DFT results

Within DFT-r2SCAN, As on Si's site next to a vacancy of C in 4H-SiC (space group P63mc) (on the hexagonal site of Si and the quasi-cubic site of C, net spin 1 μB at charge 0 and 0 μB at charge -1) (remark: such energies were too low in their lab check) is found to have a vertical emission energy for recombination of a conduction band electron with the defect in charge state 0 of 0.07 eV, a vertical optical transition energy for electron ionization at q = -1 of 1.09 eV, an Eem^vert (h⁺ capture, initial q = -1) of 1.52 eV and a vertical valence-band-to-defect transition energy, initial charge 0 of 2.54 eV.
Within DFT-r2SCAN, technetium replacing hafnium in monoclinic hafnium(IV) oxide (spin state with total moment 2 μB for defect charge -1 and 1 μB for defect charge -2) (remark: the host also self-traps holes; such energies were too low in their lab check) is found to have an Eem^vert (h⁺ capture, initial q = -2) of 3.32 eV.
Interstitial H in hexagonal La2O3 (space group P-3m1) (net spin 0 μB at charge +1 and 1 μB at charge 0) was studied in DFT-HSE06 (remark: one charge is never the lowest (negative U); the host also self-traps holes; such energies were too low in their lab check), where its Eem^vert (h⁺ capture, initial q = 0) equals 3.77 eV.
Within DFT-r2SCAN, magnesium replacing silicon in β-trisilicon tetranitride (spin state with total moment 2 μB for defect charge 0 and 1 μB for defect charge -1) (remark: depends on the cell's size; such energies were too low in their lab check) is found to have a vertical emission energy for recombination of a conduction band electron with the defect in charge state 0 of 4.45 eV, a vertical optical transition energy for electron ionization at q = -1 of 4.97 eV and a vertical valence-band-to-defect transition energy, initial charge 0 of 0.54 eV.
An interstitial platinum atom in α-quartz silicon(IV) oxide (spin state with total moment 1 μB for defect charge +1 and 0 μB for defect charge 0) was studied in HISS (remark: such values missed their lab check), where its vertical emission energy for recombination of a conduction band electron with the defect in charge state +1 equals 2.84 eV, its vertical optical transition energy for electron ionization at q = 0 equals 6.32 eV, its Eem^vert (h⁺ capture, initial q = 0) equals 2.65 eV and its vertical valence-band-to-defect transition energy, initial charge +1 equals 6.13 eV.
Within HISS, sulfur replacing oxygen in alpha-aluminum(III) oxide (space group No. 167) (total spin moment of 1 μB in the +3 charge state and 0 μB in the +2 charge state, with a metastable structure in the +2 charge state) (remark: it has rearranged away from the named sites; one charge is never the lowest (negative U); such values missed their lab check) is found to have a vertical emission energy for recombination of a conduction band electron with the defect in charge state +3 of 4.12 eV, a vertical optical transition energy for electron ionization at q = +2 of 9.12 eV, an Eem^vert (h⁺ capture, initial q = +2) of 0.32 eV and a vertical valence-band-to-defect transition energy, initial charge +3 of 5.32 eV.
A fluorine–vacancy defect pair (F_N–Va_Ga) in hexagonal gallium mononitride (spin state with total moment 1 μB for defect charge +2 and 2 μB for defect charge +1) was studied in HISS (remark: the spin is unsure; may be a broken-symmetry spin state; such values missed their lab check), where its vertical emission energy for recombination of a conduction band electron with the defect in charge state +2 equals 2.34 eV, its vertical optical transition energy for electron ionization at q = +1 equals 3.80 eV, its Eem^vert (h⁺ capture, initial q = +1) equals 0.26 eV and its vertical valence-band-to-defect transition energy, initial charge +2 equals 1.72 eV.
Gallium replacing phosphorus in zinc blende indium monophosphide (spin state with total moment 2 μB for defect charge 0 and 1 μB for defect charge -1) was studied in HISS (remark: the spin is unsure; such values missed their lab check), where its vertical emission energy for recombination of a conduction band electron with the defect in charge state 0 equals 0.46 eV, its vertical optical transition energy for electron ionization at q = -1 equals 1.06 eV, its Eem^vert (h⁺ capture, initial q = -1) equals 0.67 eV and its vertical valence-band-to-defect transition energy, initial charge 0 equals 1.27 eV.
Within DFT-HSE06, Mn on Zn's site in wurtzite ZnO (space group P63mc) (net spin 3 μB at charge +2 and 4 μB at charge +1) (remark: such energies were too low in their lab check) is found to have a vertical emission energy for recombination of a conduction band electron with the defect in charge state +2 of 1.14 eV and a vertical valence-band-to-defect transition energy, initial charge +2 of 1.40 eV.
An interstitial arsenic atom in diamond cubic elemental silicon (spin state with total moment 1 μB for defect charge 0 and 0 μB for defect charge -1) was studied in DD-r2SCAN (remark: such values missed their lab check), where its vertical emission energy for recombination of a conduction band electron with the defect in charge state 0 equals 0.27 eV, its vertical optical transition energy for electron ionization at q = -1 equals 0.51 eV, its Eem^vert (h⁺ capture, initial q = -1) equals 0.64 eV and its vertical valence-band-to-defect transition energy, initial charge 0 equals 0.88 eV.
Within DFT-r2SCAN, platinum replacing hafnium in ordered Hf0.5Zr0.5O2 (space group No. 7) (spin state with total moment 0 μB for defect charge 0 and 1 μB for defect charge -1) (remark: the host also self-traps holes; such energies were too low in their lab check) is found to have an Eem^vert (h⁺ capture, initial q = -1) of 0.77 eV and a vertical valence-band-to-defect transition energy, initial charge 0 of 3.78 eV.
Within HISS, silver replacing gallium in indium gallium zinc oxide (InGaZnO4) (space group No. 10) (ordered cations, spin moment of 0 μB in the 0 charge state and 1 μB in the -1 charge state) (remark: such values missed their lab check) is found to have a vertical emission energy for recombination of a conduction band electron with the defect in charge state 0 of 1.14 eV, a vertical optical transition energy for electron ionization at q = -1 of 3.28 eV, an Eem^vert (h⁺ capture, initial q = -1) of 0.76 eV and a vertical valence-band-to-defect transition energy, initial charge 0 of 2.91 eV.